O monovacancy near the interface of Al2O3-capped, As-terminated In0.5Ga0.5As(001), 1.3 Å into the amorphous Al2O3 from interface 2, the lower As-terminated (001) face of In0.5Ga0.5As against Al2O3, at a site bonded to 3 Al / DFT-r2SCAN (remark: one site in one model; includes a wider rearrangement of the stack; not converged with the cell's size; a lower structure may be missing; the same calculation in HSE06 missed its lab check) / trap energy E_T − E_V for the +2/0 transition, with respect to the In0.5Ga0.5As valence band: 0.10 eV